{"formula": "Mg₃SSe₂", "sg": "I4̄m2, #119", "xc": "PBE", "heat of formation [eV atom⁻¹]": -1.3}
{"formula": "YSc₂InN₄", "sg": "P2/m, #10", "xc": "PBE", "heat of formation [eV atom⁻¹]": -1.3}
{"formula": "BaPbZr₂O₆", "sg": "Pmm2, #25", "xc": "PBEsol", "heat of formation [eV atom⁻¹]": -3.0}
{"formula": "RbLiFeO₂", "sg": "C2/m, #12", "xc": "PBE+U", "heat of formation [eV atom⁻¹]": -1.7}